## N_O in amorphous In-Ga oxide (In:Ga = 1:1), at an O site originally bonded to Ga at 1.82 Å, In at 2.03 Å, Ga at 2.11 Å, Fermi level at the conduction band minimum, against ½N2 and ½O2
HISS results
remark: a learned potential made the glass; not checked against measurements, and a related check on crystals missed; one site in one model
formation energy in charge state +1: 5.71 eV

## amorphous GaZnO_x (Ga/Zn = 1/1), Zn atom (neighbours O at 1.86, 1.96 and 2.02 Å; nearest metal Zn at 2.99 Å; 2.1 Å from the defect) at an O vacancy (charge +1; the missing O was bonded to 1 Ga and 3 Zn; nearest metals Zn at 1.9 Å, Zn at 1.9 Å, Ga at 2.0 Å, Zn at 2.1 Å and Zn at 3.7 Å)
HSE06 on r2SCAN geometries results
remark: a learned potential made the glass; this form is never the stable one in HSE06
s-channel spin population in the atom's projector augmented-wave sphere: 0.011 electrons
p contribution to the atom's net spin in its projector augmented-wave (PAW) sphere: 0.016 electrons
d spin density integrated over the atom's PAW sphere: 0.009 electrons